Simulation summary

| crystal | space group | case | theory | remark | result |
|---|---|---|---|---|---|
| AlGaAg6 | P4/mmm | neutral Ag-on-Al antisite defect, 32-site supercell, all Δμ = 0 relative to the elemental phases | r²SCAN+D3(BJ)-ATM | - | defect formation energy 0.0 eV |
| Pt2Sc2Ba | I4/mmm | Zr substitutional on Sc, 1 in every 10 substituted | r²SCAN+SOC | doubtful: the average over energy may be far from the value at the Fermi level itself, and can even change the other way | DOS within ~0.4 eV of E_F 0.765 states/eV per atom |
| V2Ti6CN3 | Cm | Sn substitutional on Ti (site 1 of 6), 1 in every 18 substituted | DFT-LDA | - | DOS within ~0.4 eV of E_F 0.648 states/eV per atom |
| VCs2F4 | I4/mmm | - | HSE06 hybrid DFT | not the ground state | computed bandgap energy 3.2 eV |
| Re8USc3 | P3m1 | - | DFT (PBEsol) | - | net spin moment 0.1 μB/atom |
| Mg2FeGa3 | P63/mmc | - | r2SCAN meta-GGA | - | DOS within ~0.4 eV of E_F 0.377 states/eV per atom; spin polarisation in the vicinity of the Fermi level -29.26 %; largest local spin magnetic moment μ_spin 2.274 Bohr magnetons |
| Ge4HfSnO8 | P2/m | neutral missing Ge atom (site 2 of 2), supercell size: 42 atoms | HSE06 hybrid DFT | - | average nearest-neighbor outward relaxation at the defect site 0.207 Å; maximum change in position of a host atom 0.757 Å |
| rock-salt HfN | Fm-3m | - | r2SCAN meta-GGA | - | DOS within ~0.4 eV of E_F 0.290 states/eV per atom |
| ZrHfS2Te2 | Cm | nanosheet, 1-layer slab | r²SCAN+D3(BJ) | - | mean distance to the closest neighbouring atom 2.653 Å; vertical distance between the top and bottom atoms 3.654 Å; length of lattice vector a 3.836 Å; b lattice parameter 6.596 Å |
| melilite-type Y2Be2SiO7 | - | - | HISS | - | computed largest energy gap near the Fermi level 7.918 eV; computed energy separation between the highest filled and lowest empty states 7.918 eV |
| Cu2Pd6Ge | C2/m | - | DFT (PBEsol) | - | average volume per atom 14 Å^3/atom |
| InAu3 | Pm-3m | neutral In-on-Au antisite defect, supercell size: 32 atoms | DFT (PBEsol) | doubtful | DOS within ~0.4 eV of E_F 0.340 states/eV per atom |